Calculations on La₀.₅₈Hf₀.₄₂O₁.₀₄N₀.₄₅ glass with r2SCAN (remark: a learned potential made the glass) yield a dielectric constant κ (static) of 25.6.
Calculations on In₂O₃–SiO₂ glass (58.7 mol% In₂O₃, 41.3 mol% SiO₂) with r2SCAN (remark: a learned potential made the glass) yield a dielectric constant κ (static) of 12.9.
Calculations on ZnO-In₂O₃-SnO₂ glass (molar ratio 44:19:36.9) with r2SCAN (remark: a learned potential made the glass) yield a dielectric constant κ (static) of 15.8.
Calculations on SiO₂–Nb₂O₅–Ta₂O₅–PbO glass (48.9 mol% SiO₂, 23.7 mol% Nb₂O₅, 20.1 mol% Ta₂O₅, 7.2 mol% PbO) with r2SCAN (remark: a learned potential made the glass) yield a dielectric constant κ (static) of 12.3.
Calculations on SnO₂–In₂O₃–Al₂O₃–Ga₂O₃ glass (61.1 mol% SnO₂, 14.6 mol% In₂O₃, 13.9 mol% Al₂O₃, 10.4 mol% Ga₂O₃) with r2SCAN (remark: a learned potential made the glass) yield a dielectric constant κ (static) of 14.1.
Calculations on TiO₂–HfO₂–La₂O₃ glass (50.3 mol% TiO₂, 35.4 mol% HfO₂, 14.3 mol% La₂O₃) with r2SCAN (remark: a learned potential made the glass) yield a dielectric constant κ (static) of 24.7.
Calculations on Zr₀.₆₉Hf₀.₂₄Al₀.₀₇O₀.₇₉N₀.₇₉ glass with r2SCAN (remark: a learned potential made the glass) yield a dielectric constant κ (static) of 25.3.
With r2SCAN, we obtain for amorphous C50H50 at 2.050 g/cm³ (remark: a learned potential made the glass) a dielectric constant κ (static) of 4.77.
Calculations on amorphous Si39B28P28Ba5 oxide with r2SCAN (remark: a learned potential made the glass) yield a dielectric constant κ (static) of 4.50.
Calculations on Nb₂O₅–TiO₂ glass (39.9 mol% Nb₂O₅, 60.1 mol% TiO₂) with r2SCAN (remark: a learned potential made the glass) yield a dielectric constant κ (static) of 27.6.
Calculations on ZrO₂–SiO₂–Y₂O₃ glass (53.5 mol% ZrO₂, 39.6 mol% SiO₂, 7 mol% Y₂O₃) with r2SCAN (remark: a learned potential made the glass) yield a dielectric constant κ (static) of 14.3.
Calculations on Ge₃₆As₁₆Te₃₁Se₁₇ glass (at.%) with r2SCAN (remark: a learned potential made the glass) yield a dielectric constant κ (static) of 19.1.